## Th4ZrAgIn2 in I4/mcm, neutral missing indium atom, In-rich
r2SCAN results
formation energy E_f: 2.8 eV

## Zr10Ni4Pt6In6Sb3Te in P1
r2SCAN results
net magnetic moment μ: 0.0 μB/atom